DFT results

| Crystal | Symmetry | Case | Theory | Remark | Result |
|---|---|---|---|---|---|
| CaF2(111) | - | ligand transfer F* + HBr → Br* + HF, which hands Br to a top Ca atom (originally bonded to 7 F), 1.52 nm² cell | transition-state theory on RPBE//r2SCAN+rVV10 | r2SCAN+rVV10 missed its lab check on barriers; a barrierless path may exist; a higher saddle may lie on the way; the products lie above the transition state; the saddle covers only a later part of the step | common logarithm of the reaction frequency per free site in s⁻¹ at 150 °C, gas supplied at 1 Torr -0.7; common logarithm of the reaction frequency per free site in s⁻¹ at 250 °C, gas supplied at 1 Torr -0.1; common logarithm of the reaction frequency per free site in s⁻¹ at 350 °C, gas supplied at 1 Torr 0.3 |
| HfRhGe | Pnma | r2SCAN structure, axes b < a < c | r2SCAN with spin–orbit coupling + Boltzmann transport with a constant mean free path | not checked against measurements | transverse orbital magnetoresistance Δρ/ρ at Bλ = 100 T nm (averaged over three axes) 1.5 %; transverse orbital magnetoresistance Δρ/ρ at Bλ = 1000 T nm (averaged over three axes) 38 %; relative resistivity change from orbital motion in a longitudinal magnetic field, averaged over three axes at Bℓ = 100 T nm 0.42 %; relative resistivity change from orbital motion in a longitudinal magnetic field, averaged over three axes at Bℓ = 1000 T nm 12 % |